We ran DFT-PBEsol on silver indium selenide (space group #84) (remark: doubtful: it relaxed to a cell whose proportions differ from the given one's by over 8%) and found that its electron effective mass is 0.40 m_e.
We ran WC on Be$_{2}$Zn$_{3}$S$_{4}$Te (space group #160) and found that its electron effective mass is 0.20 m_e.
We ran DFT-r2SCAN on CdHgZn$_{2}$S$_{4}$ (space group #40) and found that its electron effective mass is 0.14 m_e.
When Sr$_{4}$MgSe$_{5}$ (space group #139) (with the lattice vectors of Sr$_{4}$MgS$_{5}$) is calculated with DFT-PBEsol, the electron effective mass is 0.34 m_e.
We ran DFT-r2SCAN on a two-dimensional structure of Pb$_{2}$SeTe (remark: doubtful) and found that its electron effective mass is 0.20 m_e.
We ran MS2 on LT-TiPtGe and found that its electron effective mass is 0.58 m_e.
We ran MVS on Be2CuScTe4 (space group Aem2) and found that its electron effective mass is 1.08 m_e.
When carbon diselenide (space group #136) (pressurized to 1.5 GPa) is calculated with DFT (LDA), the electron effective mass is 0.60 m_e.
When C20H20S2 (space group P-1) (at 1 GPa) is calculated with rVV10, the electron effective mass is 2.22 m_e.
We ran DFT-r2SCAN on BaCaAl$_{4}$Se$_{4}$Te$_{4}$ (space group #21) (uniaxial strain ∥ [010]: -0.75%) and found that its electron effective mass is 0.44 m_e.
We ran DFT-PBEsol on NaLi$_{2}$AcSb$_{2}$ (space group #164) and found that its electron effective mass is 0.32 m_e.
We ran DFT-PBEsol on MgMnCl$_{6}$ (space group #149) and found that its electron effective mass is 1.47 m_e.
When face-centered cubic argon (pressurized to 2 GPa) is calculated with HSE06+D3, the electron effective mass is 0.51 m_e. In experiments on Ar (solid, Fm-3m) at ambient pressure, the electron mass is 0.5 m_e (from Wannier series of Xe impurity, impurity exciton spectra).
When C10H9N3 (space group P-1) (at 0.5 GPa) is calculated with optB88-vdW, the electron effective mass is 7.32 m_e.
When CaSn$_{2}$Se$_{3}$ (space group #71) is calculated with SCAN, the electron effective mass is 0.17 m_e.
When SnTiO$_{3}$ (space group #38) is calculated with DFT (LDA), the electron effective mass is 1.09 m_e.
We ran DFT (LDA) on Li$_{4}$OBr$_{2}$ (space group #139) (under biaxial strain of +1% in the (110) plane) and found that its electron effective mass is 0.42 m_e.
We ran DFT-PBEsol on BaGa$_{2}$Se$_{4}$ (space group #66) and found that its electron effective mass is 0.35 m_e.
We ran DFT (LDA) on rhombohedral ScCuO$_{2}$ and found that its electron effective mass is 0.70 m_e.
When C$_{2}$H$_{4}$N$_{2}$O$_{2}$ (space group #14) (pressurized to 6 GPa) is calculated with rVV10, the electron effective mass is 1.06 m_e.
When KBa2BiO5 (space group Immm) is calculated with DFT-HSE06, the electron effective mass is 0.67 m_e.
When Al$_{5}$P$_{2}$As$_{3}$ (space group #44) is calculated with TASK (remark: doubtful), the electron effective mass is 0.31 m_e.
We ran HSE06+D3 on C$_{30}$H$_{12}$O$_{4}$ (space group #2) (pressurized to 2 GPa) (remark: doubtful) and found that its electron effective mass is 2.56 m_e.
When InSnO3 (space group P-31m) is calculated with DFT-r2SCAN, the electron effective mass is 0.23 m_e.